DFT results

r²SCAN predicts that the Se_S defect (site 3 of 3) in Ag2GaS3 (space group #9) (site fraction 1/24) has a length of lattice vector a of 6.826 angstrom, a b-axis lattice constant of 12.17 angstrom, a c-axis lattice parameter of 6.697 angstrom, an average distance from the impurity site to the 4 nearest atoms of 2.550 angstrom and a relative change in volume per atom of 0.599 %. r²SCAN gives the Mn_Ni defect in Nb3NiS6 (space group #182) (site fraction 1/4) a length of lattice vector a of 5.807 angstrom, a c-axis lattice parameter of 12.12 angstrom, an average distance from the impurity site to the 6 nearest atoms of 2.517 angstrom and a relative change in volume per atom of 1.501 %. r²SCAN gives Li substituting for Na in NaO4I (space group C2/c) (1 in 4) a length of lattice vector a of 7.504 angstrom, a b-axis lattice constant of 11.83 angstrom, a c-axis lattice parameter of 5.300 angstrom, an average distance from the impurity site to the 8 nearest atoms of 2.541 angstrom and a relative change in volume per atom of -1.511 %. r²SCAN gives the Sb_Fe defect (next to 8 Fe) in Fe3Ge (space group #225) (site fraction 1/24) a length of lattice vector a of 5.828 angstrom, an average distance from the impurity site to the 8 nearest atoms of 2.529 angstrom and a relative change in volume per atom of 3.980 %. r²SCAN predicts that BaFe2C2 (space group I4/mmm) has a length of lattice vector a of 3.503 angstrom and a c-axis lattice parameter of 11.24 angstrom. r²SCAN predicts that Ga7PAs4Sb2 (space group #5) has a length of lattice vector a of 5.775 angstrom, a b-axis lattice constant of 40.35 angstrom and a c-axis lattice parameter of 4.084 angstrom. r²SCAN gives Pb6SSeTe4 (space group #1) a length of lattice vector a of 4.521 angstrom, a b-axis lattice constant of 9.153 angstrom and a c-axis lattice parameter of 10.07 angstrom. r²SCAN gives Sn substituting for Ge in orthorhombic Cu2GeSe3 (space group Imm2) (1 in 5) a length of lattice vector a of 4.002 angstrom, a b-axis lattice constant of 11.80 angstrom, a c-axis lattice parameter of 5.564 angstrom, an average distance from the impurity site to the 4 nearest atoms of 2.597 angstrom and a relative change in volume per atom of 1.538 %. r²SCAN gives CaP3 (space group #12) a length of lattice vector a of 8.656 angstrom, a b-axis lattice constant of 7.235 angstrom, a c-axis lattice parameter of 5.620 angstrom, a theoretical density of 2.725 g/cm3, a ⟨dNN⟩ of 2.367 angstrom and an angle between the a and c axes of the conventional cell of 112.9 deg. GGA-PBEsol predicts that NiGa2O4 (space group #141) has a length of lattice vector a of 5.885 angstrom and a c-axis lattice parameter of 8.316 angstrom. GGA-PBEsol predicts that the Eu_Al defect (site 2 of 3) in Ga5Al3N8 (space group #160) (16.7% Eu-doped) has a length of lattice vector a of 3.173 angstrom, a c-axis lattice parameter of 63.06 angstrom, an average distance from the impurity site to the 4 nearest atoms of 2.224 angstrom and a relative change in volume per atom of 3.713 %. r²SCAN predicts that Ti substituting for Ta in TaNb2VN4 (space group Pmm2) (1 in 4) has a length of lattice vector a of 2.906 angstrom, a b-axis lattice constant of 5.623 angstrom, a c-axis lattice parameter of 5.017 angstrom, an average distance from the impurity site to the 6 nearest atoms of 2.168 angstrom and a relative change in volume per atom of -0.721 %. r²SCAN predicts that the Zr_Y defect (site 1 of 2) in Y3Sc4N7 (space group #166) (site fraction 1/9) has a length of lattice vector a of 3.295 angstrom, a c-axis lattice parameter of 56.41 angstrom, an average distance from the impurity site to the 6 nearest atoms of 2.274 angstrom and a relative change in volume per atom of -1.097 %. r²SCAN predicts that the Bi_Cd defect (site 1 of 3) in Cd3Hg5Se8 (space group #6) (site fraction 1/6) has a length of lattice vector a of 7.599 angstrom, a b-axis lattice constant of 4.413 angstrom, an average distance from the impurity site to the 4 nearest atoms of 2.837 angstrom and a relative change in volume per atom of 2.492 %. r²SCAN predicts that AgInSn3 (space group C2/m) has a length of lattice vector a of 10.28 angstrom, a b-axis lattice constant of 8.758 angstrom, a c-axis lattice parameter of 6.387 angstrom, a theoretical density of 7.314 g/cm3, a ⟨dNN⟩ of 2.966 angstrom and an angle between the a and c axes of the conventional cell of 114.0 deg. r²SCAN+rVV10 predicts that HgInCl (space group #139) has a length of lattice vector a of 4.323 angstrom and a c-axis lattice parameter of 17.66 angstrom.